Computed values

- GaIn<sub>2</sub>P<sub>3</sub> in P3m1, #156, neutral phosphorus vacancy (V<sub>P</sub>) (next to 1 Ga and 3 In), 24-atom supercell under +0.5% (0001) biaxial strain ({111} of the parent cubic lattice): B3LYP theoretical widest gap near the Fermi level 0.585 eV, theoretical gap between filled and empty levels 0.000 eV
- HfZrGe2S2 in P4mm: DFT-PBE formation energy -1.12 eV/atom
- Cu2InAlO4 in P-3m1, Si substituting for Al, 1 in 4: PET-OMat-S (machine-learned potential) substitution energy 2.75 eV
- SnHfS<sub>2</sub>Se<sub>2</sub> in P3m1, #156, bismuth-for-tin substitution (Bi<sub>Sn</sub>), sublattice concentration 1/4: DFT-HSE06 (remark: doubtful) net spin moment of the cell 0.500 μB, largest spin moment on one atom 0.051 μB
- corundum-type In<sub>2</sub>O<sub>3</sub>, neutral indium vacancy (V<sub>In</sub>), calculated in a cell of 30 atoms: DFT-PBEsol theoretical widest gap near the Fermi level 0.962 eV, theoretical gap between filled and empty levels 0.000 eV [expt.: undoped In2O3 (corundum type, R-3c): band gap = 3.0 eV (approximate)]
- rutile RuO<sub>2</sub>, (0 0 1) slab, t<sub>film</sub> = 10.8 Å: rev-vdW-DF2 work function 4.62 eV [expt.: RuO2 (P42/mnm): work function = 4.8 eV]
- cubic AlCs<sub>3</sub>F<sub>6</sub> in Fm-3m, #225, (1 1 0) slab, t<sub>film</sub> = 9.8 Å: DFT (LDA) ionization potential 6.71 eV
- Sc4InN5 in R-3m, O substituting for N (site 2 of 3), 20% O: DFT-r2SCAN lattice constant a 3.211 Å, lattice constant c 39.11 Å, mean distance from the doped site to its 6 nearest neighbours 2.290 Å, change in volume per atom -0.627 %
- BiSb<sub>3</sub>Se<sub>3</sub>Te<sub>3</sub>, neutral selenium vacancy (V<sub>Se</sub>) (next to 1 Bi and 5 Sb) in a sheet, calculated in a cell of 20 atoms: DFT-PBE (remark: doubtful) electron affinity 4.13 eV
- ordered Sb<sub>2</sub>Se<sub>1.5</sub>Te<sub>1.5</sub>, phosphorus-for-selenium substitution (P<sub>Se</sub>) (site 3 of 3) in a sheet, sublattice concentration 1/6: DFT (LDA) (remark: doubtful) work function 5.17 eV
- CuC2N2S2, Fe substituting for Cu in a sheet, 1 in 5: DFT (LDA) (remark: not the ground state) lattice constant a 3.613 Å, lattice constant b 5.428 Å, height between the outermost atoms 4.046 Å, mean distance from the doped site to its 2 nearest neighbours 1.810 Å, change in area per atom -2.394 %
- TiZr<sub>3</sub>Hf<sub>2</sub>N<sub>6</sub> in P3m1, #156: DFT-PBEsol density of states within about 0.4 eV of the Fermi level 0.322 states/eV per atom